Simulation summary

Formula  Symmetry  System  Functional  Remark  Result
Fe2VTe3  P2_1/m  -  r2SCAN+rVV10  -  distance of closest approach between atoms of different layers 3.91 Å
wurtzite GaN  P6_3mc  nearest-neighbor F_{i}–Si_{Ga} pair  DFT-HSE06  -  total magnetic moment in charge state 0 0 Bohr magnetons
La2WO6  Pmn21  F on O's site, site 2a at 0 0.01 0.54  r2SCAN with HSE06 band edges  further charges may be stable  ε(+1/0) − E_v 3.52 eV; donor ionization energy (+1/0) 0.82 eV
GexZn1−xTe (x = 0.933)  R3m  substitutionally disordered alloy  DFT-HSE06  -  band gap from the valence band maximum to the conduction band edge near k = (0.37, 0, 0.44) 1.11 eV; energy gap to the conduction band edge at the zone-boundary point k = (0, 0, 1.5) 1.25 eV
(001) CrSb(PO4)2 surface  P2_1/m  outermost layer O, subsurface P  r2SCAN+U  -  local magnetic moment of the topmost Cr atoms 2.41 Bohr magnetons
Sr2ZnN2  I4/mmm  Eu_{Sr}  r2SCAN with HSE06 band edges  further charges may be stable  emission FWHM at 300 K for hole capture in charge state 0 0.32 eV
Pb2ZrTiO6  I4mm  neutral V_{O}, site 8c at 0.24 0.24 0.68, O-rich  DFT-r2SCAN  -  formation energy 5.2 eV
CsKZrS3  C2/c  V_{K}, in the growth that favours it most  r2SCAN+rVV10 with HSE06 band edges  further charges may be stable  charge-state +3 formation energy (E_F at the VB maximum) 0.14 eV; charge-state +1 formation energy (E_F at the VB maximum) 0.64 eV; charge-state 0 formation energy (E_F at the VB maximum) 1.07 eV; charge-state -1 formation energy (E_F at the VB maximum) 1.87 eV
(11-20) NaSr3SbO6 surface  R-3c  outermost layer 2 Sr, subsurface 2 O, from the bulk band edges  DFT-HSE06  -  EA 0.0 eV
SnNb2O6  C2/c  neutral O vacancy, site 8f at 0.07 0.08 0.59, O-rich  DFT-r2SCAN  -  unrelaxed formation energy E_f 5.54 eV; variation of the total magnetic moment 0.0 Bohr magnetons
zinc-blende CdTe  F-43m  Ni on Cd's site  DFT-HSE06  -  emission FWHM at 300 K for hole capture in charge state -1 0.22 eV
Ca3(BO3)2  R-3c  B_{i}  DFT-HSE06  further charges may be stable  E_c − ε(+3/+1) 4.36 eV; donor ionization energy (+1/0) 1.75 eV; E_c − ε(0/-1) 1.53 eV
α-Al2O3  R-3c  nearest-neighbor Zr_{Al}–Ge_{Al} pair  DFT-r2SCAN  -  pairing energy for (Ge_{Al}-Zr_{Al})^{+2} formed from Ge_{Al}^{+1} + Zr_{Al}^{+1} (> 0 is attractive) -0.35 eV; pairing energy for (Ge_{Al}-Zr_{Al})^{0} formed from Ge_{Al}^{-1} + Zr_{Al}^{+1} (> 0 is attractive) 1.55 eV; pairing energy for (Ge_{Al}-Zr_{Al})^{-1} formed from Ge_{Al}^{-1} + Zr_{Al}^{0} (> 0 is attractive) 1.10 eV; pairing energy for (Ge_{Al}-Zr_{Al})^{-2} formed from Ge_{Al}^{-1} + Zr_{Al}^{-1} (> 0 is attractive) 1.43 eV
Cu3PSe2S2  Pmn2_1  H_{i}, in the growth that favours it most  r2SCAN with HSE06 band edges  -  charge-state +1 formation energy (E_F at the VB maximum) 1.08 eV; charge-state 0 formation energy (E_F at the VB maximum) 2.10 eV; charge-state -1 formation energy (E_F at the VB maximum) 2.49 eV
(100) SrIrP surface  P2_13  outermost layer Ir, subsurface Sr  DFT-r2SCAN  -  surface formation energy 1.4 J m-2
β-Ga2O3  -  nearest-neighbor V_{Ga}–In_{Ga} pair  DFT-HSE06  In_Ga–v_Ga(+1) can rearrange into a lower defect; In_Ga–v_Ga can rearrange into a lower defect; the host may rearrange around In_Ga–v_Ga(+1); v_Ga(+1) can rearrange into a lower defect; the host may rearrange around v_Ga(+1); v_Ga can rearrange into a lower defect  pairing energy for (In_{Ga}-V_{Ga})^{+1} formed from In_{Ga}^{0} + V_{Ga}^{+1} (> 0 is attractive) -0.93 eV
(110) NaY(PO4)F surface  C2/m  outermost layer F, subsurface O, from the bulk band edges  DFT-r2SCAN  -  EA 0.7 eV
(010) RbFeP2O7 surface  P2_1/c  outermost layer half a layer of O, subsurface O, O, O, FePO, P, Rb, O, O, O, O, Rb, P, FePO, O, O, O and 2 O, from the bulk band edges  r2SCAN+U  -  ionization energy 7.9 eV
La6C2N  C2/m  -  r2SCAN+rVV10  -  calculated monolayer band gap 0.00 eV
MgMoO4·H2O  P-1  Mo_{Mg}, in the growth that favours it most  r2SCAN with HSE06 band edges  -  charge-state +3 formation energy (E_F at the VB maximum) -5.77 eV; charge-state +2 formation energy (E_F at the VB maximum) -4.21 eV; charge-state +1 formation energy (E_F at the VB maximum) -1.68 eV; charge-state 0 formation energy (E_F at the VB maximum) 2.92 eV; charge-state -1 formation energy (E_F at the VB maximum) 8.17 eV; charge-state -2 formation energy (E_F at the VB maximum) 14.15 eV
TlAgTe  Pnma  Sr_{Ag}  r2SCAN+rVV10 with HSE06 band edges  -  ε(+1/0) − E_v 1.08 eV; donor ionization energy (+1/0) 0.00 eV
(010) Rb2AgVS4 surface  Fddd  outermost layer 2 S, subsurface Rb2AgV  r2SCAN+rVV10  -  calculated energy gap at the surface 0.93 eV
LaZnPO  P4/nmm  (100) surface, ending in LaZnPO over LaZnPO  DFT-r2SCAN  -  direction-averaged surface stress (tensile positive) 0.3 N/m
Sc5AsTe5  C2/m  -  r2SCAN+rVV10  -  average volume per atom 26 Å^3/atom
bridgmanite (MgSiO3)  Pnma  Mn_{Mg}  r2SCAN with HSE06 band edges  -  zero-phonon line for electron capture in charge state +1 5.17 eV; Franck–Condon shift for electron capture at charge +1 1.68 eV; mean energy of the phonons coupled to electron capture by a center of charge +1 77 meV; lower limit on the Huang–Rhys factor for electron capture by a center of charge +1 21.9; classical energy barrier to non-radiative electron capture by the defect in charge state +1 1.81 eV; peak photon energy emitted if electron capture by the +1 charge state is radiative 3.49 eV
(10-10) YZnSn surface  P6_3/mmc  outermost layer 0.5 Y (out of 2 Y), subsurface Zn (out of ZnSn), Sn (out of ZnSn), 1.5 Y (out of 2 Y) and ZnSn  DFT-r2SCAN  -  work function Φ 3.2 eV
(0001) Zr5CN4 surface  R-3m  outermost layer Zr, subsurface C  DFT-r2SCAN  -  work function Φ 4.4 eV
ilmenite-type ZnSnO3  R-3  (0001) surface, ending in Zn over 3 O, from the bulk band edges  DFT-r2SCAN  -  ionization energy 7.0 eV
(110) L12 MgAg3 surface  -  outermost layer half a layer of Ag, subsurface MgAg  DFT-r2SCAN  -  surface formation energy 1.1 J m-2
BaYCuSe3  Cmcm  Cu_{Y}, in the growth that favours it most  r2SCAN+rVV10 with HSE06 band edges  -  formation energy for E_F in the middle of the band gap 0.89 eV
(001) AgTiF6 surface  P-1  outermost layer half a layer of Ag, subsurface 2 F, from the bulk band edges  DFT-r2SCAN  -  EA 8.2 eV
(10-2) BaMo2O2(P2O7)2 surface  P2_1/c  outermost layer O (out of 3 O), subsurface 2 O (out of 3 O) and P  r2SCAN+U  -  calculated energy gap at the surface 2.21 eV